Calculated properties

The band of the Si-O stretch of OH bonded to Hf and Si (one mode per cell) at the reacting site after the step Hf-O-H* + HfCl4 → Hf-O-HfCl3* + HCl (earlier: HfCl4 binds at O-H and loses Cl as HCl, then H2O replaces the grafted group's Cl with OH, releasing HCl (three times)) on alpha-cristobalite SiO2 (101) surface carrying 4.9 × 10¹⁴ single silanols/cm² (in-plane cell area of 1.6 nm²) was studied in r2SCAN+rVV10 (remark: the product may have lower forms), where its average interatomic distance in the bonds that stretch equals 1.686 Å and its Cartesian interatomic force constant along the bond equals 17.4 eV/Å².